At the r²SCAN level, AlNpF$_{6}$ in Fm$\bar{3}$m shows a splitting between the top valence band and the next same-spin band of 0.00 eV.
At the r²SCAN level, BaPr$_{2}$FeS$_{5}$ in I4/mcm shows a splitting between the top valence band and the next same-spin band of 0.04 eV.
According to r²SCAN, LiMnNp$_{2}$O$_{8}$ in Cmmm has a splitting between the top valence band and the next same-spin band of 0.00 eV.
At the r2SCAN+U level, monoclinic CoPbLi4O6 in C2, #5 shows a splitting between the top valence band and the next same-spin band of 0.02 eV.
At the r²SCAN level, PdAsO4 in C2/c shows a splitting between the top valence band and the next same-spin band of 0.00 eV.
According to r2SCAN+rVV10, Li$_{2}$CeCuCl$_{8}$ in P$\bar{1}$ has a splitting between the top valence band and the next same-spin band of 0.00 eV.
According to r2SCAN+U+rVV10, CsCo$_{2}$InCl$_{8}$ in R$\bar{3}$ has a splitting between the top valence band and the next same-spin band of 0.00 eV.
According to r²SCAN, RuO(PO4) in C2/c has a splitting between the top valence band and the next same-spin band of 0.00 eV.
According to r2SCAN+U, Li$_{3}$Ti$_{3}$VO$_{8}$ in C2/m has a splitting between the top valence band and the next same-spin band of 0.07 eV.
At the r2SCAN+U level, La$_{2}$ZnMnO$_{6}$ in R$\bar{3}$ shows a splitting between the top valence band and the next same-spin band of 0.01 eV.
At the r²SCAN level, Ba$_{2}$Ag$_{2}$CuZnF$_{14}$ in C2/c shows a splitting between the top valence band and the next same-spin band of 0.00 eV.
According to r2SCAN+U, NbVO4 in C2/m has a splitting between the top valence band and the next same-spin band of 0.00 eV.
At the r²SCAN level, NaAg$_{2}$AcF$_{8}$ in I422 shows a splitting between the top valence band and the next same-spin band of 0.00 eV.
At the r2SCAN+U+rVV10 level, NaTlFe$_{2}$I$_{8}$ in C2/m shows a splitting between the top valence band and the next same-spin band of 0.03 eV.
At the r²SCAN level, KNaEuNbO$_{5}$ in P4/nmm shows a splitting between the top valence band and the next same-spin band of 0.00 eV.
At the r2SCAN+U+rVV10 level, CsTiCl$_{3}$ in C2/m shows a splitting between the top valence band and the next same-spin band of 0.01 eV.
At the r²SCAN level, TiFeIrGa in F$\bar{4}$3m shows a splitting between the top valence band and the next same-spin band of 0.00 eV.
At the r2SCAN+rVV10 level, FrGdSe$_{4}$ in P4/nbm shows a splitting between the top valence band and the next same-spin band of 0.63 eV.
According to r2SCAN+U, BiNiPuO$_{6}$ in P$\bar{3}$1c has a splitting between the top valence band and the next same-spin band of 0.45 eV.
At the r²SCAN level, double perovskite Nd$_{2}$MgIrO$_{6}$ shows a splitting between the top valence band and the next same-spin band of 0.00 eV.
At the r2SCAN+rVV10 level, CoAt$_{2}$ in I$\bar{4}$2d shows a splitting between the top valence band and the next same-spin band of 0.03 eV.
According to r²SCAN, TlPdTc$_{2}$O$_{8}$ in P$\bar{1}$ has a splitting between the top valence band and the next same-spin band of 0.71 eV.
At the r²SCAN level, LiGdPdSn in F$\bar{4}$3m shows a splitting between the top valence band and the next same-spin band of 0.23 eV.
According to r2SCAN+rVV10, LiTlOsCl$_{6}$ in P$\bar{3}$1c has a splitting between the top valence band and the next same-spin band of 0.43 eV.